First-principles data

tetragonal WFe₂Ir [P4/mmm]; DFT (r2SCAN); absorption of a small sphere in water (400 to 700 nm) 9.2 μm²/μm³; absorption of a small sphere in water (700 to 1350 nm) 3.1 μm²/μm³